Li4TeO5 in P-1, -1.5% biaxial strain in the (010) plane by PBE0@PBE => calculated Eg (direct) 5.662 eV
dicesium trisulfide in Cmc21 by DFT-r2SCAN => largest S–ligand distance in the first coordination shell 2.081 Å
ZnPbSe2 in R-3m by PET-MAD-S 1.6 (machine-learned potential) (remark: without LO-TO splitting) => ω_max(Γ) 172 cm^-1
ZrFe2SrO6 in P4/mmm, at 4 GPa by DFT-PBEsol => volume per atom 10 A^3/atom
ZrNiAl-type SnPtLa by DFT-PBE (remark: doubtful) => average DOS within approximately ±0.2 eV of the Fermi level 0.316 states/eV per atom
cubic perovskite cesium thallium trichloride in Fm-3m by HSE06@PBE => calculated bandgap energy 1.0 eV [observed: CsTlCl3 (perovskite): optical gap = 2.5 eV (approximate)]
GaAg2Li in Fm-3m by DFT-PBEsol => elastic tensor component C44 58.93 GPa, νH 0.335
HfZr2TiO8 in Cm, at 4 GPa by DFT-PBE => lattice parameter a 11.08 Å, unit cell dimension b 3.957 Å, c 7.886 Å, crystal density 5.518 g/cc, average nearest-neighbour interatomic distance 2.007 Å, min. Hf–1NN distance 2.029 Å